Simulation summary

compound  space group  case  theory  remark  result
Sb5Se8  F-43m  -  GGA-PBEsol  -  density of states within about 0.4 eV of the Fermi level 0.254 states/eV per atom; shear modulus (Hill average) 3.99 GPa; Young's modulus (Hill average) 11.48 GPa; elastic constant C11 37.77 GPa; elastic constant C12 27.66 GPa; elastic constant C44 3.40 GPa
Nb3Ru4Al  P4/mmm  -  r²SCAN  -  density of states within about 0.4 eV of the Fermi level 0.654 states/eV per atom
ScZrAuZn  P4mm  -  GGA-PBEsol  -  density of states within about 0.4 eV of the Fermi level 0.866 states/eV per atom
Na2NiH4  I4/mmm  -  r2SCAN+rVV10  -  density of states within about 0.4 eV of the Fermi level 0.149 states/eV per atom
MnPd2Ga  P4/mmm  V_Mn (q = 0), 32-atom cell  BEEF-vdW  -  density of states within about 0.4 eV of the Fermi level 0.481 states/eV per atom; spin polarisation near the Fermi level -52.80 %; net spin moment of the cell 30.48 μB; largest spin moment on one atom 3.900 μB
La2Pd4GeAs3  C222  -  SG4  -  density of states within about 0.4 eV of the Fermi level 0.436 states/eV per atom
Ti4V9  R-3m  v_Ti (q = 0) (16-fold site), 52-atom cell  GGA-PBEsol  -  density of states within about 0.4 eV of the Fermi level 1.516 states/eV per atom
Mg4Au3Cu  R-3m  V_Au (q = 0) (8-fold site), 32-atom cell  r²SCAN  -  density of states within about 0.4 eV of the Fermi level 0.278 states/eV per atom
Hf3Zr3NiBi2  P31m  V_Zr (q = 0), 27-atom cell  r²SCAN  -  density of states within about 0.4 eV of the Fermi level 0.787 states/eV per atom
Cr2Ru  Fd-3m  -  r²SCAN  -  density of states within about 0.4 eV of the Fermi level 0.791 states/eV per atom
NaTi5Se8  C2/m  neutral Se interstitial, 28-atom cell  rev-vdW-DF2  -  density of states within about 0.4 eV of the Fermi level 0.677 states/eV per atom
Ru7Rh2Ni  P3m1  Pt_Rh (next to 6 Rh and 6 Ru), 16.7% Pt  GGA-PBEsol  -  density of states within about 0.4 eV of the Fermi level 1.015 states/eV per atom
Rh2Pt  P-3m1  Ir_Pt, 1 in 9  HSE  -  density of states within about 0.4 eV of the Fermi level 1.030 states/eV per atom
BaCu2P2  Cmme  Te_P (4-fold site), 1 in 12  r2SCAN+SOC  -  density of states within about 0.4 eV of the Fermi level 0.352 states/eV per atom
Y2Cr2CSi2  C2/m  -  GGA-PBEsol  -  density of states within about 0.4 eV of the Fermi level 0.493 states/eV per atom
Cu6ZnGa  P-6m2  Au_Cu (site 1 of 2), 1 in 18  GGA-PBEsol  -  density of states within about 0.4 eV of the Fermi level 0.293 states/eV per atom
La2TiIr4Ge3  P-4m2  La_i (q = 0), 30-atom cell  GGA-PBEsol  doubtful: the average over energy may be far from the value at the Fermi level itself, and can even change the other way  density of states within about 0.4 eV of the Fermi level 0.574 states/eV per atom
L12 Ni3Sn  Pm-3m  Zr_Sn, 1 in 8  r2SCAN+SOC  -  density of states within about 0.4 eV of the Fermi level 0.736 states/eV per atom
Zr6NiCl15  Im-3m  Te_Cl (site 1 of 2), 1 in 30  GGA-PBEsol  -  density of states within about 0.4 eV of the Fermi level 0.288 states/eV per atom
Po2S3O  Pn-3m  -  v2-sregTM  -  density of states within about 0.4 eV of the Fermi level 0.291 states/eV per atom
NiGaSn  F-43m  Sn_i (q = 0), 24-atom cell  HSE  -  density of states within about 0.4 eV of the Fermi level 0.269 states/eV per atom
Ba2MgZn3Al4  P-4m2  Al_i (q = 0), 30-atom cell  HSE  -  density of states within about 0.4 eV of the Fermi level 0.338 states/eV per atom
Cs2NbBr2I4  I4/mmm  Bi_Nb, 1 in 4  vdW-DF-C09  -  density of states within about 0.4 eV of the Fermi level 0.605 states/eV per atom
ZrCu2Ga  P63/mmc  Nb substituting for Zr, 1 in 8  GGA-PBEsol  -  density of states within about 0.4 eV of the Fermi level 0.411 states/eV per atom